Computed values

Within DFT (r2SCAN), the (0 1 0) surface plane of monoclinic VTi$_{2}$N$_{3}$ [P2$_{1}$/m] (5.9-Å-thick slab) is found to have a WF of 3.40 eV.